DFT results

At the DFT (PBEsol) level, Sn2Te3Se (R-3m) (remark: doubtful) shows a density of electronic states g(E) within roughly 0.4 eV on either side of the Fermi level of 0.553 states/eV per atom.
According to PBE+D3(BJ), SnSeTe (P3m1, no. 156) has a density of electronic states g(E) within roughly 0.4 eV on either side of the Fermi level of 0.516 states/eV per atom.
At the DFT-LDA level, Ge3Si3Sb8 (Pm) (remark: doubtful) shows a density of electronic states g(E) within roughly 0.4 eV on either side of the Fermi level of 0.318 states/eV per atom.
According to DFT (PBE), ScNbB2 (Pmc21, no. 26) has a density of electronic states g(E) within roughly 0.4 eV on either side of the Fermi level of 0.531 states/eV per atom.
At the DFT (PBEsol) level, Ru4Ir3 (P3m1) shows a density of electronic states g(E) within roughly 0.4 eV on either side of the Fermi level of 0.873 states/eV per atom.
At the GFN1-xTB (tight binding) level, Si2CGe (P3m1) (-1% biaxial strain in the (0001) plane) shows a density of electronic states g(E) within roughly 0.4 eV on either side of the Fermi level of 0.125 states/eV per atom, a strain energy Es of 2.083 meV/atom and an average in-plane stress (tensile positive) of -2.089 GPa.
According to r2SCAN meta-GGA, Pt3Pd5Si4 (P3m1, no. 156) has a density of electronic states g(E) within roughly 0.4 eV on either side of the Fermi level of 0.256 states/eV per atom.
According to RPBE, ZrTiTa4Si12 (P2, no. 3) has a density of electronic states g(E) within roughly 0.4 eV on either side of the Fermi level of 0.259 states/eV per atom.
At the LAK level, HfVO4 (P21/c) (on the lattice of TiVO4) shows a density of electronic states g(E) within roughly 0.4 eV on either side of the Fermi level of 0.355 states/eV per atom, a spin polarization near the Fermi level of 99.98 % and a maximum spin magnetic moment on a single atom of 1.009 Bohr magnetons.
According to r2SCAN meta-GGA, TiVS4 (P-3m1) has a density of electronic states g(E) within roughly 0.4 eV on either side of the Fermi level of 0.330 states/eV per atom, a spin polarization near the Fermi level of 52.01 % and a maximum spin magnetic moment on a single atom of 1.102 Bohr magnetons.
At the DFT (PBEsol) level, HfZrN2 (Pmmn) shows a density of electronic states g(E) within roughly 0.4 eV on either side of the Fermi level of 0.252 states/eV per atom and an energy relative to the ordered P-6m2 structure of -1.033 meV/atom.
According to DFT (PBE), HfNb2N3 (P4/mmm, no. 123) (under 6 GPa) has a density of electronic states g(E) within roughly 0.4 eV on either side of the Fermi level of 0.440 states/eV per atom.